DFT results

1. a bilayer of PtSSe (S-Pt-Se from the bottom) on GaS in AbbA AcB stacking, sites lettered from the bottom, anions in capitals, strained to a common lattice: rev-vdW-DF2 (remark: not checked against measurements) electrostatic potential step Δφ across the slab (vacuum above minus below) 623.9 mV
2. stack of two identically oriented MoSi2N4 monolayers in the AbBcBbA BcCaCcB arrangement, out-of-plane pressure of 2 GPa, stacking labeled bottom to top, anions in uppercase: HSE06-D3(BJ) on r2SCAN+rVV10 geometries (remark: not checked against measurements) electrostatic potential step Δφ across the slab (vacuum above minus below) 183.2 mV
3. a bilayer of ZrSSe (Se-Zr-S from the bottom) on ZrSe2 in AbC BcA stacking, sites lettered from the bottom, anions in capitals, strained to a common lattice: rev-vdW-DF2 (remark: not checked against measurements) electrostatic potential step Δφ across the slab (vacuum above minus below) 50.6 mV, interlayer C-mode frequency (rigid-layer approximation) 10.1 cm-1, out-of-plane rigid-layer mode frequency 32.7 cm-1
4. AbC BaC-stacked antiparallel heterobilayer of MgBr2 on HfSe2, stacking order: bottom → top, anions: uppercase, in-plane lattices: strained to match: HSE06-D3(BJ) on r2SCAN+rVV10 geometries (remark: not checked against measurements) electrostatic potential step Δφ across the slab (vacuum above minus below) 56.7 mV